DFT results

Calculations on an In atom (bonded to 5 O; to 6 O without the defect; 2.65 Å from the defect) at an O vacancy (charge 0; the missing O was bonded to 4 In; nearest metals In at 1.9 Å, In at 2.3 Å, In at 2.5 Å, In at 2.7 Å and Zn at 3.1 Å) in a-In-Zn-O (cation ratio In:Zn = 5:1) with r²SCAN (remark: not checked against measurements; a learned potential made the glass; it may ionize in a larger cell; with the core hole its sign may differ) yield an In 1s binding energy shift without final-state effects, relative to the In average in the defect-free film of 0.65 eV and an initial-state indium 1s core-electron binding energy minus that of the same atom without the defect of 0.49 eV.